Computed values

Compound  Symmetry  System  Functional  Remark  Result
BaNi2Al2  C2/m  -  HSE06 hybrid DFT  -  density of states within about 0.2 eV of the Fermi energy 0.469 states/eV per atom
TaVGa  Imma  -  HSE12s  -  density of states within about 0.2 eV of the Fermi energy 0.508 states/eV per atom; G_VRH 121.6 GPa; modulus of elasticity (Hill average) 303.6 GPa; Poisson's ratio from the Hill-averaged bulk and shear moduli 0.248; isotropic aggregate VP 5.723 km/s; transverse sound velocity vt of the polycrystalline aggregate 3.310 km/s
MgNb2Rh3  P4/mmm  -  HSE06 hybrid DFT  -  density of states within about 0.2 eV of the Fermi energy 0.692 states/eV per atom
Sn2Si3C4Ge  R3m  at 6 GPa  r2SCAN meta-GGA  -  density of states within about 0.2 eV of the Fermi energy 0.100 states/eV per atom
Zr4In2BO  P-3m1  -  HSE06 hybrid DFT  -  density of states within about 0.2 eV of the Fermi energy 0.455 states/eV per atom
Ag2Zn3Al3  R32  -  DFT (PBEsol)  doubtful  density of states within about 0.2 eV of the Fermi energy 0.176 states/eV per atom
In2GeO  I-42d  -  HISS  -  density of states within about 0.2 eV of the Fermi energy 0.060 states/eV per atom
Pd5SnSe2  I4/mmm  -3% biaxial strain in the (001) plane  rVV10  -  density of states within about 0.2 eV of the Fermi energy 0.381 states/eV per atom; energy difference ΔE with respect to the unstrained lattice 15.58 meV/atom; direction-averaged in-plane stress σip (positive for tension) -4.997 GPa
Heusler YCu2In  Fm-3m  -  LDA+U  -  density of states within about 0.2 eV of the Fermi energy 0.335 states/eV per atom; average Fermi velocity 6.673 10⁵ m/s
WCo8  I4/mmm  -  HSE06 hybrid DFT  -  density of states within about 0.2 eV of the Fermi energy 0.370 states/eV per atom; spin polarisation of the electronic states near the Fermi level 7.64 %; largest local spin magnetic moment μ_spin 2.148 Bohr magnetons
Mo6AlSi  Pm-3  -  HSE06 hybrid DFT  -  density of states within about 0.2 eV of the Fermi energy 0.375 states/eV per atom
V5Al  Cmmm  at 15 GPa  HISS  -  density of states within about 0.2 eV of the Fermi energy 0.504 states/eV per atom
WPd3  P6_3/mmc  -  HSEsol  -  density of states within about 0.2 eV of the Fermi energy 0.543 states/eV per atom; G_VRH 99.78 GPa; modulus of elasticity (Hill average) 266.1 GPa; stiffness matrix element C11 419.0 GPa; stiffness matrix element C12 223.4 GPa; stiffness matrix element C13 161.1 GPa
NiAuIn  F-43m  -  DFT (PBEsol)  -  density of states within about 0.2 eV of the Fermi energy 0.547 states/eV per atom; average Fermi velocity 7.373 10⁵ m/s; Drude plasma energy ħω_p averaged over directions 6.970 eV; direction-averaged ρλ 7.972 10⁻¹⁶ Ω m²
Ti2GeSi3  Pmm2  -  LDA (VWN)  -  density of states within about 0.2 eV of the Fermi energy 0.498 states/eV per atom
VRuCoSi3  R3m  at 12 GPa  WC  -  density of states within about 0.2 eV of the Fermi energy 0.656 states/eV per atom
W2MoSi  Ama2  on the lattice of V2MoSi  DFT (PBEsol)  -  density of states within about 0.2 eV of the Fermi energy 0.389 states/eV per atom
Co2AgAl  P3m1  +2% uniaxial strain along [1-100]  HSE06 hybrid DFT  -  density of states within about 0.2 eV of the Fermi energy 0.186 states/eV per atom; spin polarisation of the electronic states near the Fermi level 3.48 %; largest local spin magnetic moment μ_spin 2.351 Bohr magnetons; energy difference ΔE with respect to the unstrained lattice 2.244 meV/atom; applied uniaxial stress (σ > 0 for tension) 2.699 GPa
BaPt4Cd  F-43m  +2% biaxial strain in the (001) plane  AM05  -  density of states within about 0.2 eV of the Fermi energy 0.758 states/eV per atom; energy difference ΔE with respect to the unstrained lattice 8.169 meV/atom; direction-averaged in-plane stress σip (positive for tension) 3.378 GPa
RuCo8  I4/mmm  -  r2SCAN meta-GGA  doubtful: two programs disagree under PBEsol  density of states within about 0.2 eV of the Fermi energy 0.678 states/eV per atom; spin polarisation of the electronic states near the Fermi level -52.67 %
W2Cu  P-3m1  -  HSE06 hybrid DFT  -  density of states within about 0.2 eV of the Fermi energy 0.529 states/eV per atom; average Fermi velocity 5.044 10⁵ m/s; G_VRH 87.83 GPa; modulus of elasticity (Hill average) 236.7 GPa; stiffness matrix element C11 407.4 GPa; stiffness matrix element C12 197.1 GPa
LiPdAu6  I4/mmm  -  LAK  -  density of states within about 0.2 eV of the Fermi energy 0.293 states/eV per atom
Ti6C  P-31m  -  MS0  -  density of states within about 0.2 eV of the Fermi energy 0.622 states/eV per atom
Sc6Sn2C  Fm-3m  on the lattice of Sc6Sn2O  HSE12  -  density of states within about 0.2 eV of the Fermi energy 0.767 states/eV per atom